Calculated properties

lone Zn adatom on stepped Ru(0001) at the B step (triangular microfacet) by transition-state theory on RPBE with PBEsol's prefactor (remark: the same calculation in r2SCAN+rVV10 missed its lab check on barriers) → edge-diffusion jump rate per path along the base of the step at 25 °C 1.1e+07 s⁻¹, edge-diffusion jump rate per path along the base of the step at 100 °C 1.3e+08 s⁻¹, edge-diffusion jump rate per path along the base of the step at 250 °C 2.1e+09 s⁻¹, edge-diffusion jump rate per path along the base of the step at 400 °C 9.7e+09 s⁻¹
alpha-Al2O3 (space group R-3c), Hf on Al's site next to a vacancy of Al, charge 0, spin 1, about C1 symmetry, nucleus: O with 3 Al at 1.87 to 1.93 Å, 3.26 Å from the atom with the most spin by hybrid DFT (HSE06) → ¹⁷O isotropic hyperfine coupling constant -25.1 MHz, anisotropic part b of the ¹⁷O hyperfine interaction (A∥ = a_iso + 2b) -61.4 MHz, ¹⁷O quadrupolar coupling constant C_Q -13.1 MHz, nuclear quadrupole coupling asymmetry η 0.22, atomic spin population (Voronoi partitioning) 0.789 electrons, local s-channel spin population (PAW-sphere projection) 0.012 electrons
tungsten disulfide (WS2), primary W recoil, 2H polytype, 6-fold S-coordinated, 150-atom supercell at 0 K, r2SCAN+rVV10 lattice constants, recoil along [-1 0.5 0.5 0.29], 24° from the nearest bond direction, impact parameter 1.0 Å to the S atom 2.2 Å ahead, single trajectory at a 20.6 eV recoil by r²SCAN molecular dynamics → excess potential energy over the defect-free crystal at t = 92.96 fs 14.51 eV, excess potential energy over the defect-free crystal at t = 141.52 fs 17.03 eV, excess potential energy over the defect-free crystal at t = 210.48 fs 15.41 eV, excess potential energy over the defect-free crystal at t = 313.69 fs 14.75 eV, excess potential energy over the defect-free crystal at t = 472.55 fs 13.94 eV, excess potential energy over the defect-free crystal at t = 706.11 fs 12.97 eV
beta-Ga2O3 (space group C2/m), interstitial O, net spin 1 μB at charge +1 and 0 μB at charge 0 by hybrid DFT (HSE06) (remark: such energies were too low in their lab check) → vertical emission energy for radiative electron capture at charge state +1 0.99 eV, Franck-Condon photoionization energy for electron release from charge 0 4.21 eV
alpha-quartz silica, potassium interstitial next to a gallium-on-silicon substitution, charge 0, atom: Ga with 4 O at 1.77 to 1.85 Å, part of the defect by DFT (r2SCAN) → QTAIM atomic charge of Ga in the ground state 2.01 e
cubic lanthanum oxide (space group Ia-3, No. 206), arsenic-on-lanthanum substitution, 8a site, CN = 6 (O), d_avg = 2.45 Å by DD-RSH-CAM → shortest As–O bond length, q = +2 1.67 Å, magnitude of the As displacement from its lattice site for defect charge +2 0.73 Å, shortest As–O bond length, q = 0 1.78 Å, magnitude of the As displacement from its lattice site for defect charge 0 0.65 Å
HfZrO4 (space group Pc), Sb on Hf's site, net spin 1 μB at charge -2 and 0 μB at charge -3, in a metastable form at charge -2 by HISS (remark: one charge is never the lowest (negative U); the same atoms are lower as another defect; such barriers missed their lab check, and real ones can be far lower) → electron capture barrier E_b (classical, CCD, initial charge state q = -2) 0.00 eV, Marcus barrier for electron capture in charge state -2 0.01 eV
porous low-k organosilicate glass (SiCOH) with two methyl groups per three Si atoms (simulated as Si27C18O45H54), reaction Si-CH3 + HBr → Si-Br + CH4 of one molecule with one Si-CH3 bond, scission of a representative 1.84 Å bond, with 3 O and 1 C around the attacked silicon and 3 H and 1 Si around the leaving carbon, whose other bonds lie 110°, 110° and 112° from it by r²SCAN+rVV10 (remark: the glass is a bond-switching model) → zero-point contribution to the precursor-state energy (referenced to the gas-phase molecule and pristine glass) 0.05 eV, zero-point vibrational energy (ZPVE) correction to the saddle-point energy relative to the free molecule and the gas-free glass 0.07 eV, change in zero-point energy on reaction, from the free gas and the empty glass to the reacted glass and the free by-product 0.08 eV